* L11 PtAg (R-3m): r2SCAN mean atomic volume 16.0 Å³/atom
* V2CN (P-6m2): PBEsol bulk modulus 273 GPa